Computed values

compound, symmetry, theory, volume [Å^3/atom]
orthorhombic Ti3Au2NiGaAl2, Amm2, GGA-PBEsol, 15.3